Calculated properties

crystal	system	theory	remark	result
β-Si3N4(0001) with 6.0 NH2 and 6.0 NH per nm²	reaction N-H* + SiHCl3 → N-SiCl3* + H2 (first ligand exchange), 1.50 nm² cell	r²SCAN+rVV10	this method missed its lab check on barriers	activation barrier (from the adsorbed state) 1.28 eV; transition-state energy (relative to the separated reactants) 0.63 eV; reverse barrier (from the adsorbed products) 1.81 eV; overall barrier (largest rise from any state to a later one, desorption included) 1.28 eV
α-cristobalite SiO2(101) with 4.9 single silanols per nm²	reaction O-Si(SiCl3)Cl2* + NH3 → O-Si(SiCl3)Cl(NH2)* + HCl (co-reactant's ligand exchange; following O-H* + Si2Cl6 → O-Si(SiCl3)Cl2* + HCl; the grafted Si is bonded to one O of the surface; SiCl3 = trichlorosilyl), 1.63 nm² cell	ωB97M-V//r²SCAN+rVV10 with a CCSD(T) cluster correction	r2SCAN+rVV10 missed its lab check on barriers; the saddle covers only part of the step	activation barrier (from the adsorbed state) 0.61 eV; transition-state energy (relative to the separated reactants) -0.20 eV; reverse barrier (from an intermediate) 0.52 eV; overall barrier (largest rise from any state to a later one, desorption included) 0.96 eV
otherwise H-covered Si(001)-2×1	reaction GeH4(g) → GeH3* + H* (dissociative adsorption) at the two atoms of one dimer (bare Si and bare Si), 2.36 nm² cell	rev-vdW-DF2//r²SCAN+rVV10	r2SCAN+rVV10 missed its lab check on barriers	activation barrier (from the adsorbed state) 0.35 eV; transition-state energy (relative to the separated reactants) 0.03 eV; reverse barrier 2.32 eV; overall barrier (largest rise from any state to a later one) 0.35 eV
In2O3(111) (bixbyite, Ia-3, fluorinated surface, 3.4 F/nm²)	ligand transfer F* + SOCl2 → Cl* + SOFCl, which hands Cl to a top In atom (originally bonded to 3 O and 3 F), surface area of 1.78 nm² per cell	rev-vdW-DF2//r²SCAN+rVV10	r2SCAN+rVV10 missed its lab check on barriers; a higher saddle may lie on the way; the barrier may be largely the molecule's release from another site	activation barrier (from the adsorbed state) 1.23 eV; transition-state energy (relative to the separated reactants) 0.51 eV; reverse barrier (from the adsorbed products) 0.05 eV
bare TiN(100) slab	reaction Ru(tmm)(CO)3 → Ru(tmm)(CO)2* + CO* (Ru(tmm)(CO)3 = tricarbonyl(trimethylenemethane)ruthenium) at a full inhibitor layer of butanethiol (bound by BuSH → C4H9S* + ½ H2; 5.6 per nm²), A = 1.78 nm² per cell	r²SCAN+rVV10	not checked against measurements; from a constrained structure, not a true saddle; its electronic state is in doubt; the inhibitors move aside, over an unknown barrier; the reference layer relaxed to a lower form	activation barrier (from the adsorbed state) 5.83 eV
amorphous InGaZnO4 with a surface OH concentration of 6.9 per nm²	reaction O-AlMeCl* + H2O → O-AlCl(OH)* + CH4 (co-reactant's ligand exchange; following O-H* + AlMe2Cl → O-AlMeCl* + CH4; the grafted Al is bonded to one O and one OH of the surface), A = 1.16 nm² per surface cell	r²SCAN+rVV10	this method missed its lab check on barriers; a higher saddle may lie on the way; one patch of a glass that a learned potential made; other bonds change too; the barrier may be largely the molecule's release from another site	activation barrier (from the adsorbed state) 1.27 eV; transition-state energy (relative to the separated reactants) 0.32 eV; reverse barrier (from the adsorbed products) 2.08 eV; overall barrier (largest rise from any state to a later one, desorption included) 1.27 eV
clean strained Si(001)-(2×1), ε_∥ = +1.5%	reaction P (second layer) + Si (top layer) → P (top layer) + Si (second layer) (direct exchange between the top two layers; the two bonded atoms swap places directly, with no adatom or vacancy to help), A = 2.44 nm² per surface cell	rev-vdW-DF2//r²SCAN+rVV10	not checked against measurements; a bare dimer is flat rather than buckled in some state; a higher saddle may lie on the way; its electronic state is in doubt; on this stretched face a flat dimer may be lower	activation barrier 1.36 eV; reverse barrier 1.92 eV; overall barrier (largest rise from any state to a later one) 1.41 eV
clean (0001) facet of Ru	reaction C5H7O2* + NH3 → Hacac + NH2* at a full inhibitor layer of acetylacetone (enol) (bound by Hacac → C5H7O2* + ½ H2; 2.5 per nm²), A = 1.57 nm² per cell	optB88-vdW//r²SCAN+rVV10	r2SCAN+rVV10 missed its lab check on layers' densities and losses; a higher saddle may lie on the way	activation barrier (from the adsorbed state) 1.25 eV; transition-state energy (relative to the separated reactants) 0.63 eV
otherwise H-saturated 4H-SiC(11-20)	reaction Cl* + H* → HCl(g) (recombinative desorption) at two bonded surface atoms (Si-Cl and C-H), A = 1.07 nm² per surface cell	rev-vdW-DF2//r²SCAN+rVV10	r2SCAN+rVV10 missed its lab check on barriers; no saddle was found	activation barrier 3.82 eV
H-terminated Si0.5Ge0.5(100)-(2×1) with one H per dimer atom	etch step (*Ge)(*GeH)(*Si)SiH + H2O(g) → (*Ge)(*GeH)SiH(OH) + *SiH (H2O breaking the Si-Si back bond), target Si bound before the step to H at 1.49 Å, another Si at 2.36 Å and two Ge neighbours at 2.40 and 2.45 Å, 2.36 Å bond severed, in-plane cell area 1.22 nm²	r²SCAN+rVV10	this method missed its lab check on barriers; one random arrangement of the alloy	activation barrier (from the adsorbed state) 1.55 eV; transition-state energy (relative to the separated reactants) 1.29 eV; reverse barrier 1.48 eV; overall barrier (largest rise from any state to a later one) 1.55 eV
Ge(100)-(2×1), with one Cl on each dimer atom	etch step Cl2(g) → Cl (held as an anion, near the surface but with no covalent bond to it) + Cl (on the site's own Ge and its neighbour Ge), with the surface's Ge-Ge parted (the first reaction of Cl2 near the Ge-Ge back bond of (*Ge)2(*GeCl)GeCl), 1.28 nm² cell	r²SCAN+rVV10	this method missed its lab check on barriers; another bond may react more easily; the saddle covers only part of the step	activation barrier (from the adsorbed state) 0.41 eV; transition-state energy (relative to the separated reactants) 0.22 eV; reverse barrier 0.42 eV; overall barrier (largest rise from any state to a later one) 0.41 eV
hydroxylated monoclinic ZrO2(-111), with 4.5 bridging OH per nm²	reaction Mo(C6H6)2 → Mo(C6H6)* + C6H6, 1.33 nm² cell	optB88-vdW//r²SCAN+rVV10	r2SCAN+rVV10 missed its lab check on barriers; a lower path may exist; from a constrained structure, not a true saddle	activation barrier (from the adsorbed state) 2.12 eV
hydroxylated wurtzite ZnO(0001) (5.6 bridging OH nm⁻²)	reaction O-H* + SiMe3(NMe2) → O-SiMe3* + HNMe2 (first ligand exchange), A = 1.08 nm² per surface cell	rev-vdW-DF2//r²SCAN+rVV10	r2SCAN+rVV10 missed its lab check on barriers; a higher saddle may lie on the way; a more strongly bound state lies off this path; the polar slab has an unscreened field	activation barrier (from the adsorbed state) 0.83 eV; overall barrier (largest rise from any state to a later one, desorption included) 0.83 eV
a-WO3 with 4.1 OH/nm² (W native oxide model)	reaction SiMe3(NMe2) → SiMe3* + NMe2* (SiMe3(NMe2) = (dimethylamino)trimethylsilane), A = 1.46 nm² per cell	HSE06-D3(BJ)//r²SCAN+rVV10	r2SCAN+rVV10 missed its lab check on barriers; one patch of a glass that a learned potential made	activation barrier (from the adsorbed state) 0.71 eV; transition-state energy (relative to the separated reactants) 0.07 eV
bare W(110)	reaction Hhfac → hfac* + H* (by O-H scission; Hhfac = hexafluoroacetylacetone (enol)), 1.13 nm² cell	optB88-vdW//r²SCAN+rVV10	r2SCAN+rVV10 missed its lab check on barriers	activation barrier (from the adsorbed state) 0.94 eV; transition-state energy (relative to the separated reactants) -2.25 eV
clean GaAs(001)(2×4)-β2	reaction AsH2C(CH3)3(g) → AsHC(CH3)3* + H* (dissociative adsorption; AsHC(CH3)3 goes to the Ga atom and H to the As atom) at a threefold atom at the trench's edge and the dimer atom that it bears (bare Ga and bare As), A = 2.55 nm² per surface cell	rev-vdW-DF2//r²SCAN+rVV10	r2SCAN+rVV10 missed its lab check on barriers	activation barrier (from the adsorbed state) 1.02 eV; transition-state energy (relative to the separated reactants) 0.08 eV; reverse barrier 0.78 eV
unpassivated Ir(111) surface	reaction H2O → OH* + H* (dissociative adsorption), A = 1.02 nm² per surface cell	RPBE//r²SCAN+rVV10	r2SCAN+rVV10 missed its lab check on barriers	activation barrier (from the adsorbed state) 0.90 eV; transition-state energy (relative to the separated reactants) 0.87 eV; reverse barrier 0.42 eV
amorphous Si36O75H6 cell representing SiO2 with one OH per six silicon atoms	reaction Si-OH + NH3 → Si-NH2 + H2O of one molecule with one Si-OH bond, single reaction site chosen for low E_product, 1.62 Å bond, first shell of attacked Si: 4 O, of leaving O: 1 H and 1 Si, θ(Si–O–H) = 114°	rev-vdW-DF2 on r²SCAN+rVV10 geometries	barely checked against measurements; the glass is a bond-switching model; other bonds change too; probably about 0.2 eV too low, to judge by coupled cluster on molecules; the highest of 2 saddles; includes the molecule's move from another atom, where it may react more easily	activation barrier (from the molecule's lowest state beside the bond) 1.71 eV
amorphous Ta2O5 with 4.7 OH per nm²	reaction OH* + Hacac → acac* + H2O (Hacac = acetylacetone (enol)), 1.27 nm² cell	rev-vdW-DF2//r²SCAN+rVV10	r2SCAN+rVV10 missed its lab check on barriers; one patch of a glass that a learned potential made; the slab has a lower form	activation barrier (from the adsorbed state) 0.29 eV; transition-state energy (relative to the separated reactants) -0.89 eV
otherwise H-covered diamond(001)-2×1	reaction C2H4(g) → C2H4* (addition to dangling bonds; one C atom bonds to the bare site) at a bare C atom, H on an adjacent C, 1.01 nm² surface cell	ωB97M-V//r²SCAN+rVV10	r2SCAN+rVV10 missed its lab check on barriers	activation barrier (from the adsorbed state) 0.19 eV; transition-state energy (relative to the separated reactants) -0.02 eV; reverse barrier 1.17 eV; overall barrier (largest rise from any state to a later one) 0.19 eV
OH-terminated amorphous TiO2 (4.1 OH nm⁻²)	reaction O-H* + HfCp2Me2 → O-Hf(C5H5)2Me* + CH4 (HfCp2Me2 = bis(cyclopentadienyl)dimethylhafnium), A = 1.46 nm² per cell	ωB97M-V//r²SCAN+rVV10	r2SCAN+rVV10 missed its lab check on barriers; one patch of a glass that a learned potential made	activation barrier (from the adsorbed state) 0.48 eV; transition-state energy (relative to the separated reactants) -0.72 eV
CuCl2(001)	ligand transfer Cl* + H(Me2amd) → Me2amd* + HCl (Me2amd = N,N'-dimethylacetamidinate), which hands Me2amd to a top Cu atom (originally bonded to 4 Cl), surface area of 1.67 nm² per cell	rev-vdW-DF2//r²SCAN+rVV10	r2SCAN+rVV10 missed its lab check on barriers; a higher saddle may lie on the way; a lower magnetic state may exist; a lower path may exist; a surface atom is also pulled from its site; its electronic state is in doubt; the saddle may be that of another motion	activation barrier (from the adsorbed state) 1.69 eV; transition-state energy (relative to the separated reactants) 0.93 eV; reverse barrier (from the adsorbed products) 0.09 eV
clean m-HfO2(-111)	ligand transfer O* + Hhfac → O-H* + hfac*, which hands hfac to a top Hf atom (originally bonded to 6 O), surface area of 1.31 nm² per cell	r²SCAN+rVV10	not checked against measurements; no saddle was found; the barrier from the intact adsorbed state is unknown	activation barrier (from the start of the path) 0.00 eV
bare Cu(111)	reaction HfCp(NMe2)3 → Hf(C5H5)(NMe2)2* + NMe2* (HfCp(NMe2)3 = (cyclopentadienyl)tris(dimethylamido)hafnium), 0.88 nm² cell	RPBE//r²SCAN+rVV10	r2SCAN+rVV10 missed its lab check on barriers; crowded by its periodic images	activation barrier (from the adsorbed state) 0.64 eV; transition-state energy (relative to the separated reactants) 2.83 eV